First-principles data

Task: estimate the LDA (VWN) result for BaINaO₆Sr in F4̄3m.
Answer: hole effective mass (harmonic mean over directions) 1.120 m0

Task: estimate the N12 result for AgCa₂InSe₄ in I4̄2m.
Answer: hole effective mass (harmonic mean over directions) 3.924 m0, VRH shear modulus G 5.03 GPa, Young's modulus E in the Hill approximation 14.45 GPa, C11 42.52 GPa, C12 38.14 GPa and C13 35.03 GPa

Task: estimate the rVV10 result for a sheet of In8Te2Se3S3 in Cm (2 layers).
Answer: hole effective mass (harmonic mean over directions) 1.867 m0

Q: What does sX-LDA give for I₄LiSc in C2/m (remark: doubtful)?
A: The hole effective mass (harmonic mean over directions) is 0.962 m0.

Q: What does r²SCAN give for AlCuHg₂SeTe₃ in Pc?
A: The hole effective mass (harmonic mean over directions) is 0.164 m0 and the formation energy referenced to the Pmn21 phases of CuHg₂AlTe₄ and CuHg₂AlSe₄ is 12.27 meV per atom.

Task: estimate the r²SCAN result for Al₃Ge₄InO₁₄ in R3̄m (remark: doubtful).
Answer: hole effective mass (harmonic mean over directions) 1.059 m0

Q: What does PBEsol give for BeHg3S4 in P-43m?
A: The hole effective mass (harmonic mean over directions) is 0.865 m0.

Task: estimate the LDA result for Ag₃FS₂SeTe in Cm.
Answer: hole effective mass (harmonic mean over directions) 0.784 m0

Q: What does PBEsol give for MgN6 in Fddd (remark: doubtful: it relaxed to a cell whose proportions differ from the given one's by over 8%)?
A: The hole effective mass (harmonic mean over directions) is 3.639 m0, the VRH shear modulus G is 6.50 GPa, the Young's modulus E in the Hill approximation is 16.12 GPa, the Γ-point frequency of the computational cell's topmost phonon branch is 2330 cm^-1, the Voigt-Reuss-Hill Poisson ratio ν_VRH is 0.239 and the longitudinal sound speed in the polycrystalline material is 3.605 km/s.

Q: What does MS0 give for AlIn₂N₄Sc in I4̄ (remark: doubtful)?
A: The hole effective mass (harmonic mean over directions) is 3.754 m0.

Task: estimate the r²SCAN result for Ga6PAs2Sb3 in Cm (remark: doubtful: the gap is so narrow that the bands may be inverted).
Answer: hole effective mass (harmonic mean over directions) 0.077 m0

Task: estimate the PBEsol result for GeH₃K in P2₁/m.
Answer: hole effective mass (harmonic mean over directions) 1.433 m0, VRH shear modulus G 8.33 GPa, Young's modulus E in the Hill approximation 20.71 GPa, Voigt-Reuss-Hill Poisson ratio ν_VRH 0.243 and longitudinal sound speed in the polycrystalline material 3.205 km/s

Q: What does PBEsol give for Mg2Zn4SeS4Te in Cm?
A: The hole effective mass (harmonic mean over directions) is 0.365 m0 and the formation energy referenced to the Cm phases of Mg₂Zn₄Se₅Te and Mg₂Zn₄S₅Te is -8.907 meV per atom.

Q: What does BLYP+D3 give for ordered Na₀.₅Li₀.₅N₃ in P2/m?
A: The hole effective mass (harmonic mean over directions) is 2.181 m0.

Task: estimate the PBEsol result for BeP₂Rb₄ in R3̄m.
Answer: hole effective mass (harmonic mean over directions) 1.695 m0, VRH shear modulus G 7.82 GPa, Young's modulus E in the Hill approximation 20.33 GPa, C11 29.76 GPa and C12 11.74 GPa

Q: What does HSE06 give for CuS₈Sc₅ in F4̄3m?
A: The hole effective mass (harmonic mean over directions) is 0.919 m0.

Task: estimate the PBEsol result for Na5HCl3F in Cm (remark: doubtful).
Answer: hole effective mass (harmonic mean over directions) 3.647 m0

Task: estimate the r2SCAN+D4 result for a two-dimensional (2D) nanosheet of ordered InTe₀.₅Se₀.₅ in Cm (thickness 1 layer).
Answer: hole effective mass (harmonic mean over directions) 0.783 m0

Task: estimate the PBEsol result for O₄ScTa in P2/m (remark: doubtful).
Answer: hole effective mass (harmonic mean over directions) 2.317 m0

Task: estimate the HSE06 result for Li₂MgS₄Si in I4̄2m.
Answer: hole effective mass (harmonic mean over directions) 1.362 m0

Q: What does LDA give for ordered Sn₀.₈Ge₀.₂Te in I4 (remark: doubtful)?
A: The hole effective mass (harmonic mean over directions) is 0.089 m0.

Task: estimate the TASK result for CdMg₂S₄Zn in Cm.
Answer: hole effective mass (harmonic mean over directions) 0.721 m0

Task: estimate the r2SCAN+D3(BJ) result for Hf2S3Se in P21/m.
Answer: hole effective mass (harmonic mean over directions) 0.332 m0

Task: estimate the BEEF-vdW result for Ga5ScN6 in C2/m.
Answer: hole effective mass (harmonic mean over directions) 0.628 m0